In₃AlSb₂P₂ in Pmm2 / GGA-PBE / ΔH_mix relative to In₃AlP₄ (Pmm2) and In₃AlSb₄ (Pmm2) 53.43 meV per atom